## MgAgLa4HgSn (Pmmm)
HSE06 results
remark: doubtful: the cell and its end members may not have kept one structure
energy of mixing from Mg2La4HgSn and Ag2La4HgSn in the Pmmm structure: 15.72 meV/atom